DFT-HSE06 run on substitutional N on an O site near the amorphous Al2O3/amorphous InGa3Zn2O8 interface, site with 2 Al and 1 Ga neighbors in amorphous Al2O3, 1.8 Å away from interface 1 (remark: one site in one model; a metastable level; includes a wider rearrangement of the stack; this method missed its lab check) finished: (+2/0) charge transition level above the VBM of amorphous InGa3Zn2O8 = 1.88 eV
DFT-r2SCAN run on a-GaZnO (Ga:Zn = 1:1), O atom (bonded to 1 Ga and 3 Zn at 1.85 to 2.07 Å), undefected host, quenched structure no. 8 (remark: such values missed their lab check; a learned potential made the glass) finished: ¹⁷O quadrupolar coupling constant C_Q = 2.55 MHz, EFG asymmetry parameter η = 0.39
r2SCAN+rVV10 run on polar Pca2₁ HfO2 with anion-site N at 3.12% and charge-compensating O vacancies at 1.56% of the O sites, (111) film, +2% biaxial, Hf32O61N2 cell, uniform switching via Pbcm (O across cation planes) (remark: not checked against measurements) finished: polarization switching barrier = 186.3 meV per formula unit, energy difference between the reversed and initial states at fixed dopant positions = 16.8 meV per formula unit, spontaneous polarization Ps (half the switched charge along c) = 70.8 μC cm⁻², out-of-plane spontaneous polarization = 40.3 μC cm⁻²
LAK on r2SCAN geometries run on amorphous In-Ga-Zn-O (In:Ga:Zn = 3:1:1), O atom (bonded to 1 In and 2 Ga; to 2 In and 2 Ga without the defect; 3.05 Å from the defect) at an O vacancy holding one H (charge +1; as H on metal; the missing O was bonded to 2 In and 1 Ga; nearest metals Ga at 1.8 Å, In at 2.1 Å, In at 2.6 Å, In at 3.2 Å and In at 3.7 Å) (remark: such values missed their lab check; a learned potential made the glass) finished: ¹⁷O quadrupolar coupling constant C_Q = 4.75 MHz
harmonic transition-state theory on r2SCAN+rVV10//rev-vdW-DF2 run on reaction Ir(hfac)(a) → Ir(CF3C(O)CC(CF3)O)(a) + H(a) on Ir(100), hfac: hexafluoroacetylacetonate (remark: the same calculation in rev-vdW-DF2 missed its lab check on barriers) finished: log10 of the forward rate constant in s⁻¹ at 200 °C = 5.9, log10 of the forward rate constant in s⁻¹ at 300 °C = 7.3, log10 of the forward rate constant in s⁻¹ at 400 °C = 8.3, log10 of the reverse rate constant in s⁻¹ at 300 °C, per site at unit coverages = 2.3
r2SCAN+rVV10 run on AlN in the flat-layer P6_3/mmc-type hexagonal structure (planarity imposed), with Sr on 8.33% and Sn on 8.33% of cation sites, no applied stress, one SQS realization with cell contents Al40Sr4Sn4N48 (remark: not checked against measurements) finished: a = 3.395 Å, c lattice parameter = 4.367 Å
rev-vdW-DF2 run on a parallel bilayer of MgCl2 on PtSe2 midway between AbC AbC and AbC BcA stacking, sites lettered from the bottom, anions in capitals, strained to a common lattice (remark: not checked against measurements) finished: ΔV (top vacuum − bottom vacuum) = 174.2 mV
DD-PBE0 on HSE06 geometries run on alpha-quartz SiO2 (P3221), Mg on Si's site next to interstitial Cu, charge +2, spin 3/2, about C1 symmetry, nucleus: O with 1 Si at 1.68 Å and 1 Mg at 1.95 Å, with the most spin finished: ¹⁷O isotropic hyperfine coupling constant = -18.8 MHz, anisotropic ¹⁷O hyperfine coupling constant b (A∥ = a + 2b) = -45.5 MHz, quadrupolar coupling constant χ of oxygen-17 = -15.7 MHz, local spin population from Voronoi analysis = 0.920 electrons